HISS gives SrNiP (P-6m2) (on the lattice of SrPtP) a lowest zone-centre optic mode frequency (negative when imaginary) of 113.2 cm^-1.